Calculated properties

Cs2Mg5Sn3 [I4/mmm, no. 139] by GGA-PBEsol => mass density 4.016 g/cc, ⟨d_NN⟩ 3.129 angstrom, a 5.035 angstrom, unit-cell parameter c 24.25 angstrom, Cs-site bond length averaged over the 9 nearest neighbours 3.933 angstrom
In5PAs2Sb2 [R3m, no. 160] by GGA-PBEsol => E_f -0.11 eV per atom
GaBP2 [P3m1, no. 156] by HSE06@PBE => theoretical E_g 1.07 eV
AlGa5P6 [Cm] by r2SCAN meta-GGA => hole effective mass m_h* harmonically averaged over directions 0.248 mₑ
Pt7Si4 [P-6m2, no. 187] by WC => theoretical E_g 0.00 eV
InGaN2 [P3m1], at 6 GPa by GGA-PBE => atomic volume 13.3 Å³/atom
WSeS, 2D sheet by LAK (remark: doubtful) => conduction band minimum below the vacuum level 3.53 eV
NbH [I4/mmm, no. 139] by DFT-LDA => theoretical E_g 0.00 eV
NbW2Mo [P4mm] by GGA-PBE => DOS within ~0.2 eV of E_F 0.447 states/eV per atom, Fermi-surface average of v_F 7.359 10⁵ m/s
MgSb2 [I4/mmm, no. 139] by LAK (remark: doubtful: it includes the strain energy of another functional's geometry) => E − E(P21/m) 133.8 meV atom⁻¹
SnGeSi4N8 [Pm], +1% biaxial strain in the (001) plane, other dimensions held by HSE06@PBE => theoretical E_g 3.86 eV
Zr3TiN4 [P4/mmm, no. 123] by GGA-PBEsol => atomic volume 11.3 Å³/atom